First-principles data

harmonic transition-state theory on RPBE//rev-vdW-DF2 predicts that CH₃NHCHCH₂(a) → CH₃NHCCH₂(a) + H(a) on the Rh(111) facet has a log10 of the forward rate constant in s⁻¹ (200 °C) of 6.6, a log10 of the forward rate constant in s⁻¹ (300 °C) of 7.7, a log10 of the forward rate constant in s⁻¹ (400 °C) of 8.5, a log10 of the backward rate constant in s⁻¹ (300 °C, per site at unit coverages) of 7.7 and a log10 of the reaction probability per collision from the gas (300 °C) of -5.0.

r²SCAN on r²SCAN+rVV10 geometries predicts that an O atom (bonded to O, and to Si of the surface; one of 2 alike) of intact adsorbed O3 on bare NiSi(010), in the setting Pnma, whose b is the shortest axis (coverage 0.89 per nm²) (remark: the thin slab distorts; the surface is metastable, as it has a lower form; at best metastable, as a reacted form is lower) has a Bader charge of O (ground state) of -0.81 e, a Bader charge of O (with the core hole, counting its charge) of -0.56 e, an adsorbate's gain of Bader electrons with the core hole (which overstates the charge transfer) of 0.69 and a range of the initial-state O 1s shifts over the like atoms (highest less lowest) of 0.10 eV.

HSE06 predicts that Zn_Mo defect in a free-standing 2H-MoTe₂ monolayer (remark: such sites, shapes and spins missed their lab check) has a net spin moment (charge +1) of 5 μB, a distance from the Zn atom to its nearest neighbour, Te (charge +1) of 2.75 Å, a Bader charge of the Zn atom (charge +1) of 0.53 e, a distance from the Zn atom to its nearest neighbour, Te (charge 0) of 2.73 Å, a Bader charge of the Zn atom (charge 0) of 0.60 e and a distance from the Zn atom to its nearest neighbour, Te (charge -1) of 2.67 Å.

B3LYP-D4/C-PCM gives Si-Si cleavage by OH⁻(aq) in SiGe modeled as the SiH₂(OH)-Si(SiH₃)(GeH₃)₂ cluster (3 extra explicit H2O, [etchant] = 1 M, direct route, no adduct) (remark: this method missed its lab check) a Gibbs energy rise at 25 °C (between the two points that set ωB97M-V's barrier) of 81.1 kJ/mol.

r²SCAN predicts that an O atom (bonded to 2 In and 1 Ga; to 2 In and 2 Ga without the defect; 2.46 Å from the defect) at an O vacancy holding one H (charge +1; as H on metal; the missing O was bonded to 3 In and 1 Ga; nearest metals Ga at 1.8 Å, In at 2.3 Å, In at 2.4 Å, In at 2.8 Å and In at 3.7 Å) in amorphous InGaO_x (In/Ga = 3/1) (remark: not checked against measurements; a learned potential made the glass; without the cell's charged background, about 0.2 eV higher per unit of positive charge; with the core hole its sign may differ) has an initial-state O 1s binding-energy shift (relative to its element's mean in the defect-free film) of 0.14 eV and an initial-state O 1s binding-energy shift (relative to the same atom without the defect) of 0.08 eV.

r²SCAN gives AlN in the flat-layer P6_3/mmc-type hexagonal structure (planarity imposed), 16.7% of cation sites occupied by La (wz (0001) in-plane lattice, ε∥ = -2%, 1 SQS, Al₄₀La₈N₄₈) (remark: not checked against measurements) an energy relative to the wurtzite film of 462.5 meV per formula unit.

scalar-relativistic PBE0 predicts that a neutral C atom interacting with a neutral Rb atom in vacuum (lowest-energy state found, classical scattering from the repulsive branch, as a function of c.m. collision energy) (remark: not checked against measurements) has a momentum-transfer cross section (at 100 eV) of 2.58 Å², a momentum-transfer cross section (at 300 eV) of 1.45 Å², a momentum-transfer cross section (at 1000 eV) of 0.645 Å² and a momentum-transfer cross section (at 3000 eV) of 0.274 Å².

RPBE on rescaled rev-vdW-DF2 geometries predicts that Ru in place of one Si atom in the top plane of the Co/Si-terminated CoSi(100) surface (remark: the same calculation in rev-vdW-DF2 missed its lab check on pure metals; the clean slab may be magnetic) has a substitution energy (Ru taken from solid Ru, Si returned to solid Si) of 2.09 eV.